Q: What does ωB97M-V//ωB97X-D3(BJ) give for dissociative electron capture by gaseous VOF to give VO + F⁻ (remark: not checked against measurements)?
A: The E$_{th}$ (thermochemical, 0 K) is 2.45 eV.

Task: estimate the RPBE on rescaled r2SCAN geometries result for C trapped at a vacancy of Al in TiAl3 [I4/mmm] (the lowest of the inequivalent Al sites) (remark: not checked against measurements).
Answer: log10 of the vacancy concentration per host atom required to trap 50% of the C at 100 °C -7.6, log10 of the vacancy concentration per host atom required to trap 50% of the C at 400 °C -4.6 and log10 of the vacancy concentration per host atom required to trap 50% of the C at 800 °C -3.3

Q: What does LDA on r2SCAN+rVV10 geometries give for a polar o-phase (Pca21) HfO$_2$ (001) film with 6 layers of metal ions and vacuum on both sides (c as polar axis, both surfaces NH-substituted (2 NH for 2 O per 26 Å² on each), P+ and P− faces as cut) (remark: not checked against measurements; the film left that phase as it relaxed, and what it became depends on the search; rough, as the bare film leaves this phase)?
A: The E$_{sub}$ per O replaced by NH (referenced to the clean slab, NH$_3$ consumed, H$_2$O formed, negative if favored) is 0.910 eV.

Q: What does RPBE on r2SCAN geometries give for Ag migration by the vacancy mechanism in CoSi2 [Fm-3m] (on Co's site, paired with a vacancy of Co) (remark: the same calculation in r2SCAN missed its lab check; an upper bound)?
A: The extrinsic diffusion activation energy (fixed vacancy concentration) is 1.97 eV.

Task: estimate the DD-PBE0 result for an O vacancy in amorphous Ga-Zn oxide (Ga:Zn = 1:5) (150-atom sample no. 3) (remark: a learned potential made the glass; not checked against measurements).
Answer: percolation threshold energy for long-range hopping above the most stable site, charge state +2 1.69 eV

Q: What does B2GP-PLYP-D3(BJ)//ωB97X-D3(BJ) give for the gas-phase dissociative electron attachment e⁻ + Mo(iPr)Cl5 → Mo(iPr)Cl4⁻ + Cl (remark: not checked against measurements)?
A: The E$_{th}$ (thermochemical, 0 K) is -1.76 eV.

Task: estimate the LDA result for w-GaN:Lu with Lu at 16.7% of cation sites ((0001) film, +3% biaxial strain, one Ga$_{40}$Lu$_8$N$_{48}$ SQS, lowest-barrier unconstrained switching path found, 48 f.u.) (remark: not checked against measurements).
Answer: polarization switching barrier 80.3 meV per formula unit

Task: estimate the r2SCAN+rVV10 result for a threefold-coordinated Si atom (O_3≡Si•) near the interface of SiO$_2$ on Si(001) (model 2) (2.6 Å into the amorphous SiO2 from interface 1, total charge 0, reaction: Si• + HF → Si-F + H) (remark: one path at one site in one model; the released atom ends up bonded, not free; not checked against measurements).
Answer: transition-state energy relative to the isolated neutral dangling bond and gas-phase HF 0.34 eV and reaction energy ΔE$_r$ with non-interacting reactants and non-interacting products -1.18 eV

Task: estimate the ωB97X-D3(BJ) result for the reactant complex of the gas-phase reaction Ru(C2H5)Cp(CO)2 + C6H5OH → Ru(OC6H5)(C2H5)(CO)2 + CpH (singlet; second reactant: a molecular model of a phenolic hydroxyl; surface modeled: an oxidised carbon mask, or a resist).
Answer: length of the Ru–C bond that is cleaved in the reaction 2.25 Å, Ru–C Mayer BO (bond cleaved in the reaction) 1.84, length of the H–O bond that is cleaved in the reaction 0.97 Å, H–O Mayer BO (bond cleaved in the reaction) 0.95, Ru-O bond distance (bond that forms during the reaction) 4.48 Å and Mayer bond order of the Ru–O bond formed in the reaction 0.00

Task: estimate the r2SCAN+rVV10 result for rock salt Al0.67Sc0.33N with compensating vacancies on 2.08% of the cation sites and compensating vacancies on 2.08% of the N sites (stress-free, one quasi-random Al31Sc16N47 cell) (remark: this method missed its lab check).
Answer: energy relative to the wurtzite-type (B4) structure 60.8 meV per formula unit

Task: estimate the PBEsol result for cobalt atoms randomly occupying silicon lattice sites in cobalt monosilicide (CoSi) [P2$_1$3, No. 198] (defect site fraction 6.2/100 overall, 12% on Si sites, spin-polarized with FM initial guess).
Answer: average magnitude of the atomic magnetic moments 0.19 μ_B and largest absolute magnetic moment on any atom 1.65 μ_B

Q: What does RPBE//rev-vdW-DF2 give for the conversion of adsorbed CH$_3$CH(CH$_3$)N and adsorbed oxygen into adsorbed CH$_3$C(CH$_3$)N and adsorbed OH on Cu(111) (remark: not checked against measurements)?
A: The reaction energy relative to isolated adsorbed species, without coadsorbate interactions is -0.61 eV.

Task: estimate the r2SCAN+rVV10 result for the reaction Si-O + H2O → Si-OH + H-O of one molecule with one Si-O bond in a-SiOₓ (x = 1.75, Si$_{40}$O$_{70}$ model) (at one 1.64 Å bond picked for a low transition state and for a low product, with the attacked Si bonded to 3 O and 1 Si, and the leaving O to 2 Si at an angle of 139° to the bond, with the molecule beside it, before it reacts) (remark: the glass is a bond-switching model).
Answer: Bader charge on the attacked Si atom 2.70 e, Bader charge of the leaving oxygen -1.63 e, atoms-in-molecules (AIM) net charge of the molecule's oxygen -1.24 e and partial charge (Bader) on the transferred H 0.62 e

Task: estimate the optB88-vdW//rev-vdW-DF2 result for IrF$_5$_ads on iridium (111) (remark: the same calculation in rev-vdW-DF2 missed its lab check on binding energies).
Answer: harmonic ΔG$_{ads}$ at 200 °C, 10 Pa -2.27 eV, harmonic ΔG$_{ads}$ at 300 °C, 10 Pa -1.98 eV and harmonic ΔG$_{ads}$ at 400 °C, 10 Pa -1.69 eV

Q: What does r2SCAN give for a Ga atom (bonded to 4 O; 3.60 Å from the defect) at interstitial H (charge +1; as a hydroxyl; nearest metals Zn at 2.2 Å, In at 2.5 Å, In at 2.6 Å, Ga at 2.6 Å and In at 2.7 Å) in non-crystalline InGaZnO$_4$ (remark: not checked against measurements; a learned potential made the glass; without the cell's charged background, about 0.2 eV higher per unit of positive charge; with the core hole its sign may differ)?
A: The initial-state gallium 1s core-electron binding energy minus its mean value in the film without defects is 0.02 eV and the defect-induced initial-state shift in the Ga 1s binding energy of the same atom is 0.07 eV.

Task: estimate the B3LYP-D4/C-PCM result for the first transition state in the aqueous cleavage of the Al-Sb bond of Al(OH)2(H2O)-SbH2 (a cluster model of AlSb) by acid hydrolysis with H3O⁺ (3 further explicit waters, etchant at 1 mol/L, hydrolysis; at this point: Al-Sb breaks).
Answer: r(Al–Sb_leaving) 3.590 Å and absolute value of the imaginary frequency 109 cm⁻¹

Task: estimate the r2SCAN+rVV10 result for the clean Pd(111) surface after uptake of 5.1 H atoms/nm² (0.79 nm^2 surface supercell) (remark: its electronic state is in doubt; r2SCAN+rVV10's magnetism here may be an artefact; this method missed its lab check on level shifts).
Answer: work function (WF) 5.40 eV and modification-induced work function change, ΔΦ 0.14 eV

Task: estimate the HSE06+D3(BJ)//r2SCAN+rVV10 result for a 6-atom Mo cluster on β-Si3N4(10-10) with 4.5 NH2 and 4.5 NH per nm² (lowest form found, unreacted with the surface) (remark: the same calculation in r2SCAN+rVV10 missed its lab check; may include a change of the surface itself).
Answer: energy released per atom on forming the adsorbed cluster from free gas-phase atoms (positive if exothermic) 3.25 eV

Task: estimate the r2SCAN-D4//PBE0-D3(BJ) result for the gas-phase reaction Te(OEt)2 → Te(OH)(OEt) + C2H4 (remark: not checked against measurements).
Answer: ΔH(298 K) of reaction 69.5 kJ/mol

Q: What does r2SCAN ΔSCF give for a carbon vacancy in 4H-silicon carbide (4H polytype, charge +2, on the C site with 4 Si at 1.89 Å, atom: C with 4 Si at 1.85 to 1.92 Å, 3.1 Å from the defect) (remark: such values missed their lab check)?
A: The C 1s XPS chemical shift vs. the equivalent site in the defect-free crystal is 0.95 eV, the C 1s core-level binding energy shift relative to the average over C sites in the perfect crystal is 0.98 eV, the C 1s initial-state CLS vs. the equivalent site in defect-free bulk is 1.06 eV and the ΔE$_B$(C 1s) due to final-state effects (vs. the same site in the pristine host) is -0.11 eV.

Task: estimate the rev-vdW-DF2 result for CH3NC(CH3)O adsorbed on Ru(10-15).
Answer: closest N(ads)–Ru(surf) contact 2.05 Å, closest O(ads)–Ru(surf) contact 2.02 Å, length of the longest C-N bond within the adsorbed species 1.46 Å, r(C–C) within the adsorbate 1.50 Å and d_C–O of the adsorbed species 1.29 Å

Task: estimate the r2SCAN+rVV10 result for wurtzite-structure AlN containing 16.7 at.% magnesium and 8.33 at.% tantalum relative to total cations (unstressed, disorder represented by a single Al$_{36}$Mg$_8$Ta$_4$N$_{48}$ quasirandom cell).
Answer: mean in-plane Born effective charge of N (plane normal to c) -2.56 e and mean transverse (Born) effective charge Z*$_T$ of N for displacement and polarization along c -2.73 e

Task: estimate the ωB97M-V/C-PCM//B3LYP-D4 result for the aqueous cleavage of the In-O bond of In(OH)2(H2O)-OGa(OH)2(H2O) (a cluster model of an oxide of In, Ga, Zn or Sn, such as IGZO or ITO) by F⁻ (3 additional explicit water molecules, 1 M etchant, pathway in which the metal first binds the incoming group) (remark: this method missed its lab check; the metal has fewer neighbors than in many solids, so may react far more easily than its film; the metal may hold too few waters; ωB97M-V's barriers on metals are below measured ones; forms with a further bridge, which can be much lower, were left out).
Answer: Gibbs energy of activation at 25 °C taken as the largest increase from the reactants or any preceding minimum 34.0 kJ/mol and common logarithm of the transition-state theory (TST) rate per bond per second in 1 molar etchant at 25 °C 6.8

Q: What does optB88-vdW//rev-vdW-DF2 give for an adlayer of RuCp on Ru/Si-terminated CsCl-type RuSi(110) (cell cross-section 0.97 nm^2) (remark: not checked against measurements; lies above a mixture of thinner and denser layers in rev-vdW-DF2)?
A: The adsorbate formation energy averaged over the layer, 2.1 nm⁻², with chemical potentials set by Ru(s), CH$_4$(g) and H$_2$(g) is 5.41 eV.